Computed values

At the HSE06-D3//r2SCAN+rVV10 level, Ti(NMe2)4 adsorbed on GaN(0001), with OH on three in four of the top Ga atoms and H2O on the rest (coverage 0.95 per nm², intact) (remark: not checked against measurements; the slab has an unscreened polarization field; the surface is metastable, as it has a lower form; at best metastable, as a reacted form is lower in r2SCAN+rVV10) shows an adsorbate binding energy Eb (more negative = stronger binding) of -0.79 eV.